Simulation summary

formula, method, remark, dissociation energy at 0 K [eV]
gas-phase dissociation SnF4(PMe3)⁺ → SnF4 + PMe3⁺, ωB97M-V//ωB97X-D3(BJ), not checked against measurements, 0.20